{"formula": "CuInS2", "sg": "Pna21", "case": "(110) surface, ending in CuS over S, from the bulk band edges", "xc": "DFT (r2SCAN)", "electron affinity [eV]": 5.13, "experiment": "CuInS2 (chalcopyrite, I-42d): electron affinity = 4.04 eV"}
{"formula": "Tl2PtCl6", "sg": "Fm-3m, no. 225", "case": "(331)-oriented surface, 2 Cl (out of TlCl3) termination above TlCl (out of TlCl3) and Pt, from the bulk band edges", "xc": "hybrid DFT (HSE06)", "electron affinity [eV]": 5.17}
{"formula": "BaMn3(P2O7)2", "sg": "P21/c, no. 14", "case": "(010)-oriented surface, O (out of MnO3) termination above PO, O, MnO2 (out of MnO3) and O, from the bulk band edges", "xc": "r2SCAN+U", "electron affinity [eV]": 3.42}
{"formula": "3R-WSe2", "sg": "R3m, no. 160", "case": "(0001)-oriented surface, Se termination above W, from the bulk band edges", "xc": "r2SCAN+rVV10", "electron affinity [eV]": 3.81, "experiment": "WSe2 (P63/mmc): electron affinity = 4 eV (n-type)"}
{"formula": "Ag2CdGeS4", "sg": "Pna21, no. 33", "case": "(110)-oriented surface, CdGeS2 termination above AgCdS, from the bulk band edges", "xc": "DFT (r2SCAN)", "electron affinity [eV]": 4.84}
{"formula": "Sr5Al2As6", "sg": "Pbam, no. 55", "case": "(010)-oriented surface, Sr termination above Sr and As, from the bulk band edges", "xc": "hybrid DFT (HSE06)", "electron affinity [eV]": 1.13}
{"formula": "Ba5Ta4O15", "sg": "P-3m1, no. 164", "case": "(10-10)-oriented surface, half a plane of O termination above Ba2TaO2, from the bulk band edges", "xc": "hybrid DFT (HSE06)", "electron affinity [eV]": 1.77}
{"formula": "fergusonite LuNbO4", "case": "(11-1)-oriented surface, O termination above Lu, from the bulk band edges", "xc": "DFT (r2SCAN)", "electron affinity [eV]": 1.96}